DFT results

Task: estimate the r²SCAN result for LaZnSi$_2$ (I4$_1$/amd).
Answer: calculated E$_{gap}$ 0.00 eV

Task: estimate the r²SCAN result for AgSnO5P (C2/c).
Answer: elastic constant C$_{11}$ 135 GPa, elastic constant C$_{12}$ 80.7 GPa, elastic constant C$_{13}$ 62.5 GPa, elastic constant C$_{22}$ 276 GPa, elastic constant C$_{23}$ 94.6 GPa and elastic constant C$_{33}$ 193 GPa

Task: estimate the r²SCAN result for CaHfIr2Al (I-4m2).
Answer: DOS at E$_F$ 0.45 per eV per atom

Task: estimate the r²SCAN result for SrAl$_2$SiO$_6$ (C2/c).
Answer: Al 3p electron count per atom (filled states) 0.7, band center ε_3p − E$_{VBM}$ of occupied Al states -3.29 eV, Si 3p electron count per atom (filled states) 0.9, band center ε_3p − E$_{VBM}$ of occupied Si states -4.64 eV, O 2p electron count per atom (filled states) 5.2 and band center ε_2p − E$_{VBM}$ of occupied O states -2.51 eV

Q: What does r²SCAN give for NbW$_4$Cr (P4/mmm)?
A: The E$_{form}$ is 0.06 eV atom⁻¹.

Task: estimate the r²SCAN result for Tb$_4$Si$_2$O$_7$S$_3$ (I4$_1$/amd).
Answer: electron eff. mass (ab plane) 2.2 m_0 and electron effective mass along c 1.0 m_0

Q: What does r²SCAN give for CsCdPdF6 (Imma)?
A: The ΔE$_{hull}$ is 43 meV per atom, the E$_{coh}$ per atom is 3.44 eV atom⁻¹ and the density ρ is 4.77 g/cc.

Task: estimate the r²SCAN result for Ni$_5$Ir (Cmmm).
Answer: average interband ε₂ between 800 and 2500 nm 59

Task: estimate the r²SCAN result for NiCu (C2/m).
Answer: Ni 3d electron count per atom (filled states) 8.9, Ni 3d-band center vs. E$_F$ (occupied states) -1.70 eV, Cu 3d electron count per atom (filled states) 9.8 and Cu 3d-band center vs. E$_F$ (occupied states) -2.93 eV

Q: What does r2SCAN+rVV10 give for BaSbP (P21/m)?
A: The calculated E$_{gap}$ is 0.00 eV.

Task: estimate the r²SCAN result for NdAgAs2 (Pnma).
Answer: average Bader charge of Nd 1.65 e, average Bader charge of Ag 0.01 e and average Bader charge of As -0.83 e

Task: estimate the r²SCAN result for RbEu(SO$_4$)$_2$ (C2/c).
Answer: S 3p electron count per atom (filled states) 1.2, band center ε_3p − E$_{VBM}$ of occupied S states -5.95 eV, O 2p electron count per atom (filled states) 4.8 and band center ε_2p − E$_{VBM}$ of occupied O states -2.66 eV

Task: estimate the r2SCAN+rVV10 result for Sr$_3$Au$_2$As$_4$ (C2/m).
Answer: lightness (L*) 71, a* value 3, CIELAB b* 0.00 and CIELAB chroma 3

Task: estimate the HSE06 result for Co$_2$MnO$_6$ (Cmce).
Answer: calculated direct gap E$_g$^dir 2.46 eV

Q: What does r²SCAN give for La$_2$Co$_{12}$Si$_7$ (P$\bar{6}$)?
A: The La 5d electron count per atom (filled states) is 2.5, the La 5d-band center vs. E$_F$ (occupied states) is -3.06 eV, the La 4f electron count per atom (filled states) is 0.2, the La 4f-band center vs. E$_F$ (occupied states) is -1.89 eV, the Co 3d electron count per atom (filled states) is 7.9 and the Co 3d-band center vs. E$_F$ (occupied states) is -2.00 eV.

Task: estimate the r²SCAN result for eta-Mn$_3$N$_2$ (I4/mmm).
Answer: compression modulus 138 GPa

Q: What does HSE06 give for Fr$_2$CuAmCl$_6$ (Fm$\bar{3}$m)?
A: The calculated E$_{gap}$ is 1.22 eV.

Q: What does HSE06 give for orthorhombic Sc$_2$W$_3$O$_{12}$?
A: The calculated direct gap E$_g$^dir is 5.86 eV, the calculated energy gap including spin-orbit interaction is 5.76 eV and the calculated direct band gap with SOC is 5.85 eV.

Q: What does r2SCAN+rVV10 give for Sr3Au2Bi2 (C2/m)?
A: The plasma frequency ω$_p$ is 3.20 eV, the root mean square (RMS) electron velocity on the Fermi surface is 5.50 ×10⁵ m/s, the ρ·λ is 30.4 ×10⁻¹⁶ Ω m², the min. plasma freq. is 1.57 eV, the max. plasma freq. is 4.19 eV and the ρλ product along the best axis is 18.7 ×10⁻¹⁶ Ω m².

Task: estimate the r²SCAN result for VPd14Al (P4/mmm).
Answer: plasma frequency ω$_p$ 4.05 eV, root mean square (RMS) electron velocity on the Fermi surface 2.87 ×10⁵ m/s, ρ·λ 10.4 ×10⁻¹⁶ Ω m², min. plasma freq. 3.54 eV, max. plasma freq. 4.28 eV and ρλ product along the best axis 9.42 ×10⁻¹⁶ Ω m²

Q: What does r2SCAN+rVV10 give for BaB2S4 (R-3c) (remark: elastically unstable)?
A: The density ρ is 2.84 g/cc.

Q: What does r²SCAN give for ScMgPt (Pnma)?
A: The DOS at E$_F$ is 0.48 per eV per atom.

Task: estimate the r²SCAN result for L10 PtZn.
Answer: unscreened intraband plasma energy 7.61 eV, unscreened plasma energy (minimum over polarisation directions) 6.84 eV, first (lowest) plasmon energy 16.25 eV, Q$_{LSP}$ (−ε′/ε″) at 633 nm 0.39, solar-weighted absorptance of an optically thick sample 34 % and visible light transmittance of a 10 nm film 31 %

Task: estimate the r²SCAN result for Rh$_4$Zn$_2$GaSn (P4/mmm).
Answer: resistivity–mean free path product along the worst axis 22.3 ×10⁻¹⁶ Ω m²